## rhombohedral RuCo (R-3m, no. 166), on the lattice of RuIr
DFT-PBE results
near-Fermi-level density of states (DOS, window half-width ≈ 0.2 eV): 1.736 states/eV per atom
average electron speed at the Fermi level: 3.319 10⁵ m/s
spin polarization around the Fermi energy: -20.19 %
maximum atom-resolved spin moment: 1.714 Bohr magnetons